DFT results

r2SCAN meta-GGA gives a nanosheet of tantalum molybdenum selenide TaMoSe₄ a density of states within about 0.4 eV of the Fermi level of 0.483 states/eV per atom.
r2SCAN meta-GGA predicts that the point defect Mn_Ti in intermetallic Ti₂VAu (space group P4₂/mmc, #131) (sublattice concentration 1/16) (remark: doubtful: the cells may be in different spin or electronic states, so their differences needn't come from the stated change) has a density of states within about 0.4 eV of the Fermi level of 0.843 states/eV per atom and a net spin moment of the cell of 7.044 μB.
r²SCAN-L gives Cr₈B₃C (space group P422, #89) a density of states within about 0.4 eV of the Fermi level of 0.840 states/eV per atom and an energy of mixing from Cr2B and Cr2C in the I4/mcm structure of -2.087 meV/atom.
r2SCAN meta-GGA predicts that the iron cobalt germanide FeCo₂Ge₂ (space group Pmma, #51) has a density of states within about 0.4 eV of the Fermi level of 0.634 states/eV per atom, a spin polarisation near the Fermi level of -35.03 % and a largest spin moment on one atom of 2.780 μB.